Calculated properties

Within r2SCAN+D3(BJ), C2H2BClF3N (P-1) (at 1 GPa) is found to have a maximum distance from N to its first-shell neighbors of 1.142 Å and a volume change of -5.926 %.